WC run on PdPt4 [C2/m, no. 12] finished: density of states within about 0.2 eV of the Fermi level = 1.877 states/eV per atom
rev-vdW-DF2 run on W2VS3Se3 [Cm, no. 8], biaxial ε∥ = +3%, (100) plane finished: density of states within about 0.2 eV of the Fermi level = 0.410 states/eV per atom, energy relative to the unstrained cell = 11.86 meV/atom, mean in-plane stress, positive in tension = 3.210 GPa
PBEsol run on V6RuCo [Pm-3, no. 200], +0.5% axial strain in the [001] direction finished: density of states within about 0.2 eV of the Fermi level = 0.880 states/eV per atom, energy relative to the unstrained cell = 0.311 meV/atom, uniaxial stress, positive in tension = 1.755 GPa
r2SCAN run on SrLaRu2Si2 [P4mm] finished: density of states within about 0.2 eV of the Fermi level = 0.620 states/eV per atom
r2SCAN+SOC run on Rh5Pt [P-62m, no. 189] finished: density of states within about 0.2 eV of the Fermi level = 1.749 states/eV per atom
r2SCAN run on WRu [Imma, no. 74] finished: density of states within about 0.2 eV of the Fermi level = 0.980 states/eV per atom, mean Fermi velocity = 3.425 10⁵ m/s
SCAN run on Mo2IrCo5 [Amm2, no. 38], [010]–[100] shear strain: +0.75% finished: density of states within about 0.2 eV of the Fermi level = 0.546 states/eV per atom, spin polarisation near the Fermi level = 18.68 %, largest spin moment on one atom = 1.169 μB
r2SCAN run on Ru2RhNi2Ga5 [R-3m, no. 166], +0.5% axial strain in the [0001] direction finished: density of states within about 0.2 eV of the Fermi level = 0.387 states/eV per atom, energy relative to the unstrained cell = 0.205 meV/atom, uniaxial stress, positive in tension = 1.150 GPa
LDA (VWN) run on Mn2CuIn [F-43m, no. 216] finished: density of states within about 0.2 eV of the Fermi level = 0.617 states/eV per atom, mean Fermi velocity = 2.565 10⁵ m/s, spin polarisation near the Fermi level = -23.13 %, largest spin moment on one atom = 3.056 μB
r2SCAN run on ZrNb2Mn [P4/mmm], +3% uniaxial strain along [110] finished: density of states within about 0.2 eV of the Fermi level = 0.896 states/eV per atom, mean Fermi velocity = 3.810 10⁵ m/s, energy relative to the unstrained cell = 2.057 meV/atom, uniaxial stress, positive in tension = 1.711 GPa
LDA run on TaAg [P4/mmm, no. 123] finished: density of states within about 0.2 eV of the Fermi level = 0.875 states/eV per atom, mean Fermi velocity = 5.707 10⁵ m/s
r2SCAN run on FeCoCd [P3m1, no. 156] finished: density of states within about 0.2 eV of the Fermi level = 0.853 states/eV per atom, spin polarisation near the Fermi level = -64.49 %, largest spin moment on one atom = 2.923 μB